Simulation summary

formula & system & functional & remark & ΔE_B(In 1s, initial state) with respect to the pristine-film In average [eV] & initial-state contribution to the In 1s binding energy shift, referenced to the same atom with no defect present [eV] \\
\hline
amorphous InGaZnO4 cooled from the melt at 270 K/ps & In atom (bonded to 5 O; to 6 O without the defect; 3.96 Å from the defect) at interstitial H (charge -1; as a hydroxyl; nearest metals Zn at 2.4 Å, Ga at 2.4 Å, Ga at 2.8 Å, Ga at 3.4 Å and Ga at 3.6 Å) & DFT (r2SCAN) & not checked against measurements; a learned potential made the glass; metals trap two of the electrons, and in HSE06 such forms are almost never as stable as charge +1; includes a lasting rearrangement of the glass; without the cell's charged background, about 0.2 eV higher per unit of positive charge; with the core hole its sign may differ & -0.43 & -0.19 \\